Calculated properties

Crystal; System; Method; Si–O(leaving group) Wiberg bond index; Partial charge on the central Si from IAO population analysis [e]; Partial charge on the leaving oxygen from intrinsic atomic orbital analysis [e]; Wiberg index for the partially formed Si-F bond
first transition state in the aqueous cleavage of the Si-O bond of SiF3-OTi(OH)3 (a cluster model of a silicate of Ti) by HF; "3 further explicit waters, etchant at 1 mol/L, associative path; at this point: Si-F forms"; ωB97M-V/SMD//B3LYP-D4; 0.85; 2.08; -0.92; 0.10